compound & space group & case & theory & total magnetic moment in charge state +2 [Bohr magnetons] & total magnetic moment in charge state +1 [Bohr magnetons] & total magnetic moment in charge state -1 [Bohr magnetons] & total magnetic moment in charge state -2 [Bohr magnetons] \\
\hline
wurtzite aluminium nitride & P6_3mc & hafnium on the aluminum site neighboring hafnium on the aluminum site & DFT-HSE06 & 0 & 1 & 1 & 0 \\